With HSE06, we obtain for a neutral In_Sb center in indium antimonide (InSb) in P3m1 (cell size N_atoms = 36) (remark: doubtful) a net spin moment of the cell of 0.000 μB.
Calculations on TiCoNi2Si2 in Pmc21 with PET-OMat-S (machine-learned potential) yield a formation energy of -0.6 eV/atom.
Calculations on In substituting for Zn (site 2 of 2) in 4H-ZnS in P63mc (25% In) with WC (remark: doubtful: the moment doesn't fit the electron count, so bands are partly filled on this k-mesh) yield a calculated widest gap near the Fermi level of 0.316 eV and a calculated gap between filled and empty levels of 0.000 eV. In the lab, undoped ZnS (4H, P63mc) shows a band gap of 3.85 eV.
With AM05, we obtain for an isolated sheet of CoNiBr4 in C2/m (1L) a work function of 5.7 eV.
Calculations on rock-salt indium nitride with PBE yield a highest zone-centre vibration of the computed cell of 457.3 cm⁻¹.
Calculations on a B_Si center (site 3 of 4) in silica (SiO2) in P1 (site fraction 1/16) with HSE06@PBE yield a calculated widest gap near the Fermi level of 5.732 eV, a calculated gap between filled and empty levels of 1.615 eV, a net spin moment of the cell of 1 μB and a largest spin moment on one atom of 0.236 μB. Experiment gives undoped SiO2 (quartz, P3121) a band gap of 9.0 eV (approximate).
Calculations on a Cd_Ag center (next to 9 Ag, 1 Bi, 3 Sb and 1 Sr) in SrAg4SbBi in R3m (site fraction 1/16) with LDA (remark: doubtful: it includes the strain energy of another functional's geometry) yield a substitution energy of 0.1 eV.
Calculations on N substituting for O (site 3 of 4) in HfSn3O8 in P2/m (12.5% N) with LDA yield a net spin moment of the cell of 1 μB and a largest spin moment on one atom of 0.573 μB.